Computed values

- KTaO3 [Pm-3m, cubic], biaxially strained by -2% in the (001) plane: LAK energy relative to the unstrained cell 18.51 meV/atom, mean in-plane stress, positive in tension -11.28 GPa
- Zr2TiN [P63/mmc, hexagonal], in the unit cell of Zr2InN: TPSS calculated band gap 0.00 eV